First-principles data

Q: What does DFT (PBEsol) give for Ta2HfC3 (space group #164)?
A: The formation enthalpy is -0.82 eV per atom.

Task: estimate the DFT (PBE) result for SnAuCu (space group #139).
Answer: volume per atom 18.8 Å³/atom

Q: What does revPBE give for a (11-20) slab of zinc zirconate (space group #161) (7.9 Å thick film)?
A: The calculated minimum direct band gap is 3.509 eV.

Q: What does DFT (PBEsol) give for a (100) slab of VCuOTe (space group #129) (3.6 Å thick film)?
A: The surface energy σ is 0.40 J m-2.